Q: What does PBEsol (partly with r2SCAN force constants) + T-matrix and Boltzmann transport give for phosphorus at the oxygen position in monoclinic gallium oxide (three-coordinate oxygen site (two Ga_tet neighbors), defect charge +1, P relaxed off-center, electron–phonon scattering not included, 1 × 10²⁰ defects per cm³, isotropic average) (remark: the same calculation in r2SCAN missed its lab check on dopants that give free carriers)?
A: The lattice thermal conductivity at 300 K (with only the defect's mass change) is 16.8 W/(m K).

Task: estimate the rev-vdW-DF2 result for Br/TiSi(210) (atomic adlayer, Si-terminated substrate, b < c < a) (slab cell with a surface area of 0.97 nm²) (remark: not checked against measurements).
Answer: mean formation energy per adsorbate (1.0 per nm², against Br2(g)) -2.00 eV, mean formation energy per adsorbate (2.1 per nm², against Br2(g)) -2.00 eV, mean formation energy per adsorbate (4.1 per nm², against Br2(g)) -1.96 eV, mean formation energy per adsorbate (6.2 per nm², against Br2(g)) -1.88 eV, mean formation energy per adsorbate (7.2 per nm², against Br2(g)) -1.82 eV and mean formation energy per adsorbate (8.2 per nm², against Br2(g)) -1.68 eV

Task: estimate the detailed balance with unit sticking on optB88-vdW//rev-vdW-DF2 result for SiH2I2 adspecies on the Si termination of NbSi2(10-12) (remark: the same calculation in rev-vdW-DF2 missed its lab check on binding energies; an adsorbate has partly split; some starts fell apart, so it may be short-lived).
Answer: log10 of the desorption rate constant in s⁻¹ (200 °C) 1.5, log10 of the desorption rate constant in s⁻¹ (300 °C) 4.1 and log10 of the desorption rate constant in s⁻¹ (400 °C) 5.9

Q: What does ωB97X-D3(BJ) give for gaseous Mo(CH3)F5?
A: The dipole moment is 2.47 D.

Task: estimate the r2SCAN+rVV10//rev-vdW-DF2 result for the reaction N2H4* → 2 NH2* on Ru(0001) precovered with 1.3 PhEt per nm² (1.59 nm² cell, PhEt: ethylbenzene) (remark: the same calculation in rev-vdW-DF2 missed its lab check on clean surfaces' barriers; the clean surface's cell may differ in width).
Answer: energy of the transition state less that on the clean surface, both relative to the gas 0.42 eV

Q: What does transition-state theory on HSE06-D3(BJ)//r2SCAN+rVV10 give for the reaction O-[C4H12NSi]* + Hf(NMe2)4 → O-Hf(NMe2)3* + [C4H12NSi]NMe2 (Hf(NMe2)4 = tetrakis(dimethylamido)hafnium) at a full inhibitor layer of bis(dimethylamino)dimethylsilane (bound by SiMe2(NMe2)2 + H* → SiC4H12N* + C2H7N; 1.7 per nm²) on amorphous HfO2 surface with an OH density of 6.7 nm⁻² (A = 1.19 nm², P = 10 Pa) (remark: not checked against measurements; a higher saddle may lie on the way; an unconfirmed saddle; one patch of a glass that a learned potential made; other bonds change too; with estimated vibrations)?
A: The log10 of the net rate per site in s⁻¹, ignoring competing reactions (150 °C) is -21.6, the log10 of the net rate per site in s⁻¹, ignoring competing reactions (250 °C) is -19.0 and the log10 of the net rate per site in s⁻¹, ignoring competing reactions (350 °C) is -17.2.

Task: estimate the HSE06 ΔSCF on r2SCAN+rVV10 geometries result for a C atom (bonded to 3 H and Al; one of 2 alike) of intact adsorbed AlMe2Cl on (0001) surface of β-Si3N4 with NH2 and NH coverages of 6.0 and 6.0 nm⁻² (adsorbed at an areal density of 0.67/nm²) (remark: its lab check passed, but had no case like this).
Answer: core-level C 1s binding energy (from the vacuum level of the adsorbate-free surface, calibrated to one measured line) 287.21 eV

Task: estimate the RPBE result for a Si adatom on Ni(111) (remark: the same calculation in r2SCAN+rVV10 missed its lab check on barriers).
Answer: hopping diffusion barrier in the easiest direction 0.110 eV

Task: estimate the PBEsol result for HfO2:Si (Pca2₁, Si on 6.25% of cation sites) (ε = +1% (biaxial), (001) film, Hf30Si2O64 SQS supercell, uniform P reversal along the tetragonal-mediated path) (remark: not checked against measurements; the polar phase is strongly distorted; the tetragonal structure is distorted).
Answer: energy of the reversed state relative to the start, with the dopants left in place 12.7 meV per formula unit and spontaneous polarization (half the charge switched along c) 36.7 μC/cm²

Task: estimate the harmonic transition-state theory on optB88-vdW//rev-vdW-DF2 result for the surface reaction CH2C(C)CH* → CH2CC* + CH* on the N termination of ε-phase TaN(10-11) (remark: the same calculation in rev-vdW-DF2 missed its lab check on barriers).
Answer: log10 of the forward rate constant in s⁻¹ (200 °C) -1.5, log10 of the forward rate constant in s⁻¹ (300 °C) 1.1, log10 of the forward rate constant in s⁻¹ (400 °C) 3.0 and log10 of the backward rate constant in s⁻¹ (300 °C, per site at unit coverages) -13.5

Q: What does LAK on r2SCAN geometries give for an In atom (bonded to 6 O at 2.05 to 2.38 Å) in a-InZnO (In:Zn = 5:1) (quenched, defect-free, sample ID 1) (remark: such values missed their lab check, which had only other elements; a learned potential made the glass)?
A: The quadrupole coupling C_Q of ¹¹⁵In is -277 MHz.

Q: What does LAK on r2SCAN geometries give for a Zn atom (neighbours O at 1.86, 1.98, 2.03 and 2.08 Å; nearest metal Ga at 2.67 Å; 4.87 Å from the defect) at an O vacancy holding one H (charge 0; as H on metal; the missing O was bonded to 3 Ga; nearest metals Ga at 1.6 Å, Ga at 1.8 Å, Ga at 2.0 Å, Ga at 3.5 Å and Ga at 3.5 Å) in a-GaZnO (Ga:Zn = 5:1) (remark: a learned potential made the glass; the structure isn't a minimum in HSE06; this form is never the stable one in HSE06)?
A: The net s spin on the atom (in its PAW sphere) is 0.003 electrons, the net p spin on the atom (in its PAW sphere) is 0.003 electrons and the net d spin on the atom (in its PAW sphere) is 0.002 electrons.

Q: What does transition-state theory on optB88-vdW//r2SCAN+rVV10 give for the reaction O-H* + BuCHCH2 → O-(BuCHCH2·H)* (BuCHCH2 = 1-hexene) on amorphous SiO2 surface with an OH density of 4.1 nm⁻² (A = 1.45 nm², P = 10 Pa) (remark: r2SCAN+rVV10 missed its lab check on sticking probabilities; a higher saddle may lie on the way; an unconfirmed saddle; an upper limit; from a constrained structure, not a true saddle; one patch of a glass that a learned potential made; the product can fall back, so it assumes a further step that takes 1 s; the slab has a lower form)?
A: The log10 of the net rate per site in s⁻¹, ignoring competing reactions (150 °C) is -6.7, the log10 of the net rate per site in s⁻¹, ignoring competing reactions (250 °C) is -5.5, the log10 of the net rate per site in s⁻¹, ignoring competing reactions (350 °C) is -5.0 and the log10 of the net rate per site in s⁻¹, ignoring competing reactions (450 °C) is -6.1.

Q: What does r2SCAN give for fluorine at an interstitial site in α-gallium nitride (in the lowest-energy configuration along its migration path) (remark: a rival form or path lies close; not checked against measurements)?
A: The lowest principal value of the elastic dipole (positive if it expands the crystal) (charge -1, Fermi level at the valence band top) is 9.1 eV, the middle principal value of the elastic dipole (positive if it expands the crystal) (charge -1, Fermi level at the valence band top) is 9.1 eV and the highest principal value of the elastic dipole (positive if it expands the crystal) (charge -1, Fermi level at the valence band top) is 12.3 eV.

Q: What does HSE06 on r2SCAN geometries give for an O atom (bonded to 1 In, 1 Ga and 1 Zn at 1.81 to 2.07 Å) in amorphous InGaZnO4 of low density (5.24 g/cm³) (defect-free, quenched sample 1) (remark: such values missed their lab check; a learned potential made the glass)?
A: The quadrupole coupling C_Q of ¹⁷O is 4.90 MHz.

Task: estimate the PBE0-D3(BJ)/SMD//B3LYP-D4 result for the aqueous cleavage of the Si-Si bond of Si(GeH3)2(OH)-SiH3 (a cluster model of SiGe) by HF2⁻ (3 further explicit waters, etchant at 1 mol/L, an alternative to the lowest path found, associative path) (remark: this method missed its lab check).
Answer: Gibbs energy barrier at 25 °C (largest rise from the reactants or any minimum reached first) 84.9 kJ/mol

Task: estimate the LDA + Landauer transport result for Co substituting for Ru at the Σ3 (111)[1-10] symmetric tilt grain boundary in CsCl-type RuAl (boundary loaded with 1.62 solute atoms per nm²) (remark: the same calculation in r2SCAN missed its lab check on pure metals' clean boundaries; the functionals differ widely on the added resistance; what a magnetic solute adds depends strongly on the functional; the functionals differ on the solute's moment; may not be converged; its magnetic state is unsure).
Answer: specific resistance added to the clean boundary's -0.18 fΩ m², specific resistance 1.31 fΩ m², mean electron reflection probability 64.6 % and Landauer conductance per area 0.4923 ×10¹⁵ S/m²

Task: estimate the HSE06 on r2SCAN geometries result for an O atom (neighbours Ga at 1.79 Å (which has 3 O), Ga at 1.83 Å (4 O), Zn at 2.10 Å (5 O); 3.11 Å from the defect) at an O vacancy (charge +1; the missing O was bonded to 1 Ga and 3 Zn; nearest metals Zn at 2.1 Å, Zn at 2.2 Å, Zn at 2.5 Å, Ga at 2.5 Å and Ga at 3.1 Å) in non-crystalline In–Ga–Zn oxide with [In]:[Ga]:[Zn] = 1:3:6 (remark: not checked against measurements; a learned potential made the glass; this form is never the stable one in HSE06).
Answer: isotropic ¹⁷O hyperfine coupling -45.3 MHz, principal ¹⁷O hyperfine value (smallest in size) -32.3 MHz, principal ¹⁷O hyperfine value (middle in size) -32.9 MHz and principal ¹⁷O hyperfine value (largest in size) -70.7 MHz

Task: estimate the r2SCAN result for interstitial W in C (Fd-3m).
Answer: Bader charge of the W atom (defect charge +2) 1.79 e, Bader charge of the W atom (defect charge +1) 1.70 e, Bader charge of the W atom (defect charge 0) 1.57 e and Bader charge of the W atom (defect charge -1) 1.68 e

Q: What does ωB97M-V/SMD//B3LYP-D4 give for Si-O bond breaking by H2O in the water-solvated Si(OH)F2-OSiH3 cluster model of SiO2 (associative route in pure H₂O, 3 explicit waters in addition to the reactants) (remark: this method missed its lab check)?
A: The electronic energy of the reactant complex relative to the separated reactants is -31.7 kJ/mol, the electronic energy of the first transition state relative to the separated reactants (Si-O forms) is -29.3 kJ/mol, the electronic energy of the first intermediate relative to the separated reactants (adduct) is -34.5 kJ/mol, the electronic energy of the second transition state relative to the separated reactants (H transfer) is -21.1 kJ/mol, the electronic energy of the second intermediate relative to the separated reactants (adduct) is -33.4 kJ/mol and the electronic energy of the third transition state relative to the separated reactants (H transfer) is -12.7 kJ/mol.

Task: estimate the ωB97M-V/C-PCM//B3LYP-D4 result for Si-Ge bond oxidation in an aqueous medium with HOCl as the oxidizing agent (SiGe represented by a Si(GeH3)(OH)2-GeH3 cluster) (stepwise oxidative pathway, 1 M etchant, 3 added explicit waters) (remark: this method missed its lab check; in ωB97M-V/SMD it lies below a neighboring minimum, so is no barrier from that side).
Answer: Gibbs energy of the first transition state relative to the separated reactants (Si-O forms and H transfer, 25 °C) 70.4 kJ/mol

Task: estimate the RPBE on rescaled r2SCAN geometries result for the Si_Al + O_i defect complex in aluminum (Al) (Fm-3m, No. 225) (periodic simulation cell of 108 sites) (remark: not checked against measurements; takes r2SCAN's k-mesh correction, which is too large for this functional; may not be converged with the k-mesh).
Answer: binding energy (of the most stable configuration found, positive if they attract) 0.020 eV

Q: What does r2SCAN-D4//ωB97X-D3(BJ) give for gaseous BCl2(NEt2) (name: dichloro(diethylamino)borane) (remark: not checked against measurements)?
A: The adiabatic ionization energy is 8.60 eV.

Task: estimate the PBE0-D3(BJ)/SMD//B3LYP-D4 result for the aqueous cleavage of the Si-C bond of Si(OH)3-CH2SiH3 (a cluster model of SiC or SiCO) by acid hydrolysis with H3O⁺ (4 further explicit waters, etchant at 1 mol/L, direct path with no adduct) (remark: this method missed its lab check; the change with temperature is unreliable; probably too high, as the hydronium must stay beside the bond).
Answer: log10 of the Eyring rate per bond in s⁻¹ (80 °C, 1 mol/L of etchant) -11.2 and log10 of the Eyring rate per bond in s⁻¹ (160 °C, 1 mol/L of etchant) -8.6

Task: estimate the r2SCAN+rVV10 result for the reaction Si-O + NH3 → Si-NH2 + H-O of one molecule with one Si-O bond in a-Si4O5N2 (one bond chosen as representative, 1.61 Å long, coordination 3 O + 1 N at the attacked Si and 2 Si at the leaving O, angle at that O 131°) (remark: a learned potential made the glass).
Answer: zero-point correction to the energy of the molecule beside the bond before it reacts (relative to the free gas and the empty glass) 0.19 eV

Task: estimate the r2SCAN result for Mg-W co-doped wurtzite GaN with 6.25% Mg and 2.08% W on the cation sites (stress-free, Ga44Mg3WN48 SQS supercell, one configuration) (remark: not checked against measurements).
Answer: lattice constant a 3.202 Å and lattice constant c 5.196 Å

Q: What does HSE06 give for interstitial Si in ZrO2 (Pca21) (remark: a lower state may be missing; the host's gap may be too narrow; this method missed its lab check)?
A: The transition level above valence band (+4/+2) is 4.07 eV and the transition level below conduction band (+4/+2) is 1.46 eV.

Task: estimate the optB88-vdW//rev-vdW-DF2 result for the reaction tmeda* → CH3N(CH3)CH2CHN(CH3)CH3* + H* on Ni-terminated δ-Ni2Si(100) (axes b < a < c) (tmeda: tetramethylethylenediamine) (remark: not checked against measurements).
Answer: reaction energy (each species adsorbed separately) 0.49 eV

Q: What does HSE06 give for N on O's site next to a vacancy of Al in θ-Al2O3 (C2/m) (in its lowest form at each charge) (remark: the supercell may bias an open shell's anisotropy; not checked against measurements)?
A: The change in formation energy at a hydrostatic volume change of -1.5% (charge 0) is 42 meV, the change in formation energy at a hydrostatic volume change of +1.5% (charge 0) is -52 meV, the change in formation energy at -2% biaxial strain in the (001) plane (charge 0) is -212 meV, the change in formation energy at +2% biaxial strain in the (001) plane (charge 0) is 153 meV, the change in formation energy at -1% strain under uniaxial stress along [100] (charge 0) is -45 meV and the change in formation energy at +1% strain under uniaxial stress along [100] (charge 0) is 47 meV.

Task: estimate the HSE06 on r2SCAN+rVV10 geometries result for rock-salt Al0.75Sc0.25N doped with 12.5 at.% Y (cation basis) (stress-free, Al30Sc12Y6N48 SQS supercell, one configuration) (remark: this method missed its lab check).
Answer: calculated band gap (counting any defect levels) 2.1 eV

Task: estimate the r2SCAN-D4/SMD//B3LYP-D4 with no outer waters result for the aqueous conversion of [CeCl(OH)(H2O)6]⁺ (dodecahedral, doublet) to [CeCl(OH)(H2O)4]⁺ (octahedral, doublet) (balanced with H2O(l)) (remark: not checked against measurements; Ce's f orbital was held fixed, which can move it by several kJ/mol).
Answer: standard Gibbs energy change at 25 °C 13.9 kJ/mol

Task: estimate the rev-vdW-DF2 result for the C2H6 adsorbate on Rh(211) (remark: this method missed its lab check on binding energies).
Answer: harmonic free energy of adsorption at 10 Pa (200 °C) 0.60 eV, harmonic free energy of adsorption at 10 Pa (300 °C) 0.80 eV and harmonic free energy of adsorption at 10 Pa (400 °C) 1.00 eV